r²SCAN predicts that an O atom (bonded to 1 In, 1 Ga and 1 Zn; to 1 In, 1 Ga and 2 Zn without the defect; 2.38 Å from the defect) at an O vacancy (charge +2; the missing O was bonded to 2 In and 2 Zn; nearest metals Zn at 2.2 Å, In at 2.3 Å, In at 2.4 Å, Zn at 2.5 Å and Zn at 3.4 Å) in amorphous InGaZnO4 (remark: not checked against measurements; a learned potential made the glass; without the cell's charged background, about 0.2 eV higher per unit of positive charge; with the core hole its sign may differ) has an initial-state O 1s binding-energy shift (relative to its element's mean in the defect-free film) of 0.22 eV and an initial-state O 1s binding-energy shift (relative to the same atom without the defect) of 0.29 eV.
r²SCAN predicts that an O atom (bonded to 3 Ga; 2.53 Å from the defect) at interstitial H (charge +1; as a hydroxyl; nearest metals Ga at 2.3 Å, Ga at 2.3 Å, Ga at 2.8 Å, Ga at 2.8 Å and Ga at 3.2 Å) in amorphous Ga2O3 (remark: not checked against measurements; a learned potential made the glass; without the cell's charged background, about 0.2 eV higher per unit of positive charge; with the core hole its sign may differ) has an initial-state O 1s binding-energy shift (relative to its element's mean in the defect-free film) of 0.82 eV and an initial-state O 1s binding-energy shift (relative to the same atom without the defect) of 0.30 eV.
r²SCAN predicts that an O atom (bonded to 1 Ga and 3 Zn; 2.60 Å from the defect) at interstitial H (charge +1; as a hydroxyl; nearest metals Ga at 2.3 Å, Zn at 2.4 Å, Zn at 2.5 Å, Zn at 2.6 Å and In at 3.1 Å) in amorphous mixed oxide of indium, gallium and zinc in the atomic proportions 1:1:2 (remark: not checked against measurements; a learned potential made the glass; without the cell's charged background, about 0.2 eV higher per unit of positive charge; with the core hole its sign may differ) has an initial-state O 1s binding-energy shift (relative to its element's mean in the defect-free film) of 0.13 eV and an initial-state O 1s binding-energy shift (relative to the same atom without the defect) of 0.21 eV.
r²SCAN gives an O atom (bonded to 2 In and 2 Zn; 3.02 Å from the defect) at interstitial H (charge -1; as a hydroxyl; nearest metals Zn at 2.4 Å, In at 2.5 Å, In at 2.6 Å, In at 2.9 Å and In at 3.1 Å) in amorphous mixed oxide of indium, gallium and zinc in the atomic proportions 5:1:3 (remark: not checked against measurements; a learned potential made the glass; it may ionize in a larger cell; metals trap two of the electrons, and in HSE06 such forms are almost never as stable as charge +1; includes a lasting rearrangement of the glass; without the cell's charged background, about 0.2 eV higher per unit of positive charge; with the core hole its sign may differ) an initial-state O 1s binding-energy shift (relative to its element's mean in the defect-free film) of -0.23 eV and an initial-state O 1s binding-energy shift (relative to the same atom without the defect) of -0.06 eV.
r²SCAN gives an O atom (bonded to 3 In and 1 Zn; 3.33 Å from the defect) at an O vacancy (charge 0; the missing O was bonded to 4 In; nearest metals In at 1.7 Å, In at 1.9 Å, In at 2.4 Å, In at 2.7 Å and In at 3.5 Å) in amorphous In-Ga-Zn oxide (In:Ga:Zn = 4:1:1) (remark: not checked against measurements; a learned potential made the glass; with the core hole its sign may differ) an initial-state O 1s binding-energy shift (relative to its element's mean in the defect-free film) of 0.16 eV and an initial-state O 1s binding-energy shift (relative to the same atom without the defect) of 0.03 eV.
r²SCAN predicts that an O atom (bonded to 3 In and 1 Zn; 3.03 Å from the defect) at interstitial H (charge -1; as a hydroxyl; nearest metals In at 2.3 Å, Zn at 2.5 Å, In at 2.6 Å, Zn at 2.8 Å and In at 2.9 Å) in amorphous mixed oxide of indium, gallium and zinc in the atomic proportions 4:2:3 (remark: not checked against measurements; a learned potential made the glass; metals trap two of the electrons, and in HSE06 such forms are almost never as stable as charge +1; includes a lasting rearrangement of the glass; without the cell's charged background, about 0.2 eV higher per unit of positive charge; with the core hole its sign may differ) has an initial-state O 1s binding-energy shift (relative to its element's mean in the defect-free film) of 0.11 eV and an initial-state O 1s binding-energy shift (relative to the same atom without the defect) of 0.08 eV.